First-principles data

Calculations on monoclinic sodium hydrogen selenide (NaHSe) [P2_1/m] with AFQMC yield an E_coh of 2.733 eV atom⁻¹.

With AFQMC, we obtain for rhombohedral Li2MgCdN2 [R3m] an E_coh of 3.025 eV atom⁻¹.